| crystal | system | functional | remark | trap energy E_T − E_V for the 0/-2 transition, with respect to the a-Al2O3 valence band [eV] |
|---|---|---|---|---|
| near-interfacial O_i defect in an a-Al2O3/a-SiO2 stack | 5.6 Å from interface 1 on the a-SiO2 side, q = +1: 1 O + 1 Si neighbours, q = -2: 2 Si neighbours | TASK | one site in one model; not converged with the cell's size; the same calculation in HSE06 missed its lab check | 2.59 |